Computed values

pristine Ru(0001), reaction [C7H5O2]* + Ru(EtCp)2 → EtCp* + [C7H5O2]Ru(EtCp)* (Ru(EtCp)2 = bis(ethylcyclopentadienyl)ruthenium) at a full inhibitor layer of benzoic acid (bound by PhCOOH → C7H5O2* + ½ H2; 1.9 per nm²), surface cell area 1.57 nm² | optB88-vdW//r²SCAN+rVV10 (remark: not checked against measurements; from a constrained structure, not a true saddle; its electronic state is in doubt) | ΔE‡ relative to the separated reactants 3.38 eV | surface reaction barrier starting from the adsorbed state 4.50 eV
pristine Mo(110), reaction MoCl5 → MoCl4* + Cl* at a full inhibitor layer of benzenethiol (bound by PhSH → C6H5S* + ½ H2; 2.0 per nm²), less one molecule per cell,, surface cell area 1.54 nm² | rev-vdW-DF2//r²SCAN+rVV10 (remark: not checked against measurements) | ΔE‡ relative to the separated reactants -6.38 eV | ΔE_rxn (separated reactants → adsorbed products) -6.60 eV
bare (100) face of TiN, reaction Ru(tmm)(CO)3 → Ru(tmm)(CO)2* + CO* (Ru(tmm)(CO)3 = tricarbonyl(trimethylenemethane)ruthenium) at a full inhibitor layer of imidazole (bound by imidazole → C3H3N2* + ½ H2; 3.9 per nm²), less one molecule per cell,, surface cell area 1.78 nm² | r²SCAN+rVV10 (remark: not checked against measurements; from a constrained structure, not a true saddle; the inhibitors move aside, over an unknown barrier; the top may be a constrained point on the way into the layer) | ΔE‡ relative to the separated reactants -0.31 eV | increase in TS energy caused by the inhibitor, relative to the uninhibited surface, each at its best site 0.46 eV
a-HfO2 with an OH site density of 6.7 sites/nm², reaction O-[C3H7Cl2Si]* + HfCl4 → O-HfCl3* + [C3H7Cl2Si]Cl* at a full inhibitor layer of trichloro(propyl)silane (bound by Si(nPr)Cl3 + H* → SiC3H7Cl2* + HCl; 2.5 per nm²), less one molecule per cell,, surface cell area 1.19 nm² | ωB97M-V//r²SCAN+rVV10 (remark: not checked against measurements; an unconfirmed saddle; one patch of a glass that a learned potential made) | ΔE‡ relative to the separated reactants -0.62 eV | surface reaction barrier starting from the adsorbed state 1.54 eV